ordered Hf0.5Zr0.5O2 (space group Pc), Ga incorporated on the Hf sublattice, polar orthorhombic phase, Hf and Zr in alternate (001) planes, charge 0, spin 1/2, about C1 symmetry, nucleus: Zr with 7 O at 2.01 to 2.36 Å, 2.36 Å from the atom with the most spin by DD-PBE0 on HSE06 geometries (remark: a lower, rearranged state exists; the isotropic part is numerically unsure by about 3 MHz; the isotropic part lacks core polarization) => isotropic ⁹¹Zr hyperfine coupling a 5.65 MHz
monoclinic ZrO2, defect pair of an O-site vacancy and Cl incorporated on the O sublattice, charge -2, spin 1/2, on the O site with 4 Zr at a mean 2.21 Å and the O site with 3 Zr at a mean 2.09 Å, about C1 symmetry, nucleus: Zr with 7 O at 2.06 to 2.25 Å, 3.44 Å from the atom with the most spin by r2SCAN on HSE06 geometries (remark: hardly checked against measurements for such a metal; much of the isotropic part may be the PAW potential's error; the isotropic part is numerically unsure by about 3 MHz; the orbital term is left out, and may be large; the isotropic part lacks core polarization; in a test radical the isotropic part was over 25% off the all-electron value) => isotropic ⁹¹Zr hyperfine coupling a -3.72 MHz